Task: estimate the DFT (r2SCAN) result for cubic Be1 Ni7 (Fm-3m, No. 225).
Answer: largest atomic magnetic moment 0.78 μ_B, saturation magnetic polarisation Js 0.60 T, abs((N_↑ − N_↓)/(N_↑ + N_↓)) at EF 63 % and energy gain of the FM state over the most stable alternative spin configuration 45 meV per magnetic atom

Q: What does phonons alone in r²SCAN, at 300 K give for monoclinic C2 Nb2 V1 (C2/c, No. 15) (spin-orbit: if heavy)?
A: The resistivity due to phonon scattering at 300 K, calculated with the r2SCAN functional and any correction for spin-orbit interaction is 32.47 μΩ-cm and the electronic mean free path ℓ at T = 300 K from r²SCAN, with any spin–orbit coupling correction included is 5.0 nm.

Q: What does r²SCAN with the gap of HSE06, with independent particles give for orthorhombic Al4 La4 O15 Sr1 Ti1 (Pmma, No. 51)?
A: The max. principal optical refractive index extrapolated to zero photon energy is 2.06 and the effective single-oscillator energy is 9.4 eV.

Task: estimate the DFT (r2SCAN) result for Ba5V3O13 (P63/m).
Answer: bulk modulus B0 64 GPa

Task: estimate the DFT (r2SCAN) result for tetragonal La1 P1 Rh3 (I4mm, No. 107).
Answer: net magnetization 0.0 μ_B/atom

Task: estimate the DFT (r2SCAN) result for rhombohedral Ba1 F6 Si1 (R-3m, No. 166).
Answer: ρ 4.44 g/cm³, ΔE vs. competing phases -159 meV/atom and cohesive energy (E_coh) 5.34 eV per atom
In experiments on Ba1 F6 Si1 (R-3m), the density is 4.3 g/cm³.

Q: What does r²SCANh give for russellite Bi₂WO₆?
A: The theoretical band-gap energy is 3.3 eV.

Task: estimate the HSEsol result for orthorhombic Cs1 Hg1 Se3 Y1 (Cmcm, No. 63).
Answer: net magnetization 0.0 μ_B/atom

Task: estimate the r²SCAN+U result for trigonal Cr1 O6 Te1 Y1 (P-31c, No. 163).
Answer: largest atomic magnetic moment 2.42 μ_B, saturation magnetic polarisation Js 0.00 T and energy gain of the FM state over the most stable alternative spin configuration -5 meV per magnetic atom

Q: What does DD-RSH-CAM with spin-orbit coupling give for monoclinic F7 Sn1 Y1 (P2₁, No. 4)?
A: The theoretical band-gap energy is 12.1 eV.

Task: estimate the r²SCAN+rVV10 result for Bi4InSe7 (P-3m1).
Answer: bulk modulus B0 33 GPa

Task: estimate the DD-r²SCANH with spin-orbit coupling result for trigonal Ba3 Nb2 O9 Zn1 (P-3m1, No. 164).
Answer: minimum direct energy gap less the fundamental gap with the dielectric-dependent hybrid DD-r²SCANH 0.23 eV

Q: What does Boltzmann equation in r²SCAN, with Pt's mass set to 24.3 give for orthorhombic Mg1 O4 Pt1 Zn1 (Imma, No. 74) (temperature: 300, grain: 20, mass of: Pt, mass: 24.3)?
A: The coherence fraction κC/(κP + κC) at 300 K from r2SCAN BTE calculations with one element's mass modified is 1.79 %, the four-phonon contribution to the total scattering rate of heat-carrying phonons at 300 K with one element's mass modified (BTE, r2SCAN) is 5.3 %, the mean free path above which phonons carry half of the heat at 300 K (Boltzmann transport equation, r²SCAN, altered mass for one element) is 177.2 nm, the r2SCAN phonon thermal conductivity in the a direction at 300 K from Boltzmann transport theory with one element's mass artificially altered is 20.14 W/m·K, the phonon thermal conductivity along the b axis at T = 300 K from r²SCAN Boltzmann transport calculations with the mass of one atomic species modified is 27.80 W/m·K and the κph ∥ c (300 K, phonon BTE, DFT-r2SCAN, modified mass for one element) is 21.95 W/m·K.

Q: What does DFT (r2SCAN) give for tetragonal Rh5 Y4 Zr1 (P4/mmm, No. 123)?
A: The width of the photon-energy range with indefinite permittivity is 0.00 eV, the chroma C* is 12, the CIE L* is 71, the CIELAB a* is 6, the b* is 11 and the smallest principal value of ħω_p is 3.72 eV.

Task: estimate the DFT (r2SCAN) result for monoclinic Cd1 Mg2 Se3 (Cc, No. 9).
Answer: shear modulus G 17 GPa and elastic modulus 45 GPa

Task: estimate the DFT (r2SCAN) result for rhombohedral Ru4 Si1 Ti3 (R-3m, No. 166).
Answer: formation energy per atom -0.9 eV per atom

Task: estimate the DFT (r2SCAN) result for monoclinic O10 Rb1 V4 (C2/m, No. 12).
Answer: ρ 3.63 g/cm³, ΔE vs. competing phases 1 meV/atom, cohesive energy (E_coh) 5.74 eV per atom and Fermi-level density of states 0.15 per eV per atom

Q: What does r²SCAN+rVV10 give for monoclinic O25 Ta4 Y10 (Pm, No. 6)?
A: The ρ is 6.63 g/cm³, the ΔE vs. competing phases is 46 meV/atom and the cohesive energy (E_coh) is 7.50 eV per atom.

Task: estimate the strained cells' levels (r²SCAN, without spin-orbit coupling) result for triclinic Se9 Ta2 (P-1, No. 2).
Answer: conduction-band deformation potential 1.5 eV

Task: estimate the r²SCAN+rVV10 result for Ba2Cu2ThTe5 (C2/m).
Answer: ρ 6.69 g/cm³, ΔE vs. competing phases -9 meV/atom and cohesive energy (E_coh) 4.48 eV per atom

Q: What does a fit to the RPA's screening (on r²SCAN's bands) give for monoclinic B1 Bi1 O3 (P2₁/c, No. 14)?
A: The screening wave vector is 1.33 Å⁻¹.

Q: What does r²SCAN's bands fitted to HSE06's (with spin-orbit coupling) give for monoclinic Cd2 P3 Sb1 Sn2 (C2, No. 5)?
A: The Eg used (HSE06+SOC) is 0.79 eV.

Task: estimate the r²SCAN+U result for juangodoyite Na₂Cu(CO₃)₂ (P2₁/c, No. 14).
Answer: formation energy per atom -1.7 eV per atom

Q: What does AMSET without the carriers' screening of phonons (r²SCAN's bands fitted to HSE06's, with spin-orbit coupling) give for orthorhombic As3 O1 Sr3 Ta1 (Pnma, No. 62)?
A: The Fröhlich scattering fraction for holes in the impurity-free crystal at 600 K is 96 %, the ratio of the maximum p-type power factor along the best axis to the worst-axis power factor at the same carrier concentration (AMSET, 600 K) is 7.2, the doping-optimised p-type AMSET power factor along the most favourable axis at 600 K is 3.8 μW/(cm K²), the AMSET electrical conductivity at 600 K for a hole concentration of 10¹⁹ cm⁻³ is 6 S/cm and the AMSET-calculated mobility at 600 K for a hole concentration of 10¹⁹ cm⁻³ is 4 cm2/V·s.